Computed values

Within HSE06 hybrid DFT, Cr2O(PO4) (space group C2/c) is found to have a calculated direct band gap of 2.62 eV.

Na3LiAt4 (space group #65) was studied in HSE06 hybrid DFT, where its calculated direct band gap equals 3.44 eV, its bandgap calculated with spin–orbit coupling (SOC) equals 2.44 eV and its calculated spin-orbit-corrected direct band-gap energy equals 2.44 eV.

Within HSE06 hybrid DFT, RbUI6 (space group #12) is found to have a calculated direct band gap of 1.61 eV.

CaNpZrO6 (space group P-31c) was studied in HSE06 hybrid DFT, where its calculated direct band gap equals 3.92 eV.